ZrTi3N4 in Cmmm by r²SCAN => bulk modulus 282 GPa
Ce2Tc in I4/mmm by r²SCAN => bulk modulus 97 GPa
PrPdSn in P-62m by r²SCAN => bulk modulus 93 GPa
BaSrO2 in R-3m by r²SCAN+rVV10 => bulk modulus 87 GPa